Calculated properties

1. Cu2Ge2O5 (space group P2/m): r²SCAN calculated Eg (direct) 0.25 eV
2. Sn3SbAs (space group P-3m1): r2SCAN+rVV10 volume per atom 27.7 Å³/atom
3. ordered Sr0.5Ca2.5MnAsF5 (space group R-3m): r2SCAN+U largest atom-resolved magnetic moment 3.92 μ_B, spontaneous magnetization 0.00 T, energy advantage of parallel spin alignment over the best alternative arrangement -127 meV per magnetic atom
4. Cr2CdTe2 (space group P-4m2): r²SCAN bulk modulus 40 GPa
5. AgGaSnO2 (space group P-1): r2SCAN+rVV10 crystal density 7.43 g/cm³, decomposition energy (negative if stable) 64 meV/atom, cohesive energy of the solid 4.38 eV atom⁻¹, DOS at EF 0.10 per eV per atom
6. TaMoCrC (space group P21/c): r²SCAN ΔEf 0.04 eV atom⁻¹
7. GaCO3F (space group Pna2_1): r2SCAN+rVV10 volume per atom 12.2 Å³/atom
8. Sn2TiSiS6 (space group P1), no spin: r2SCAN+rVV10 crystal density 3.63 g/cm³, cohesive energy of the solid 4.34 eV atom⁻¹